Computed values

Crystal & Symmetry & Method & Shear modulus [GPa] & Young's modulus [GPa] \\
\hline
Y$_{2}$Ni$_{4}$GeP$_{3}$ & P4mm & r²SCAN & 84 & 211 \\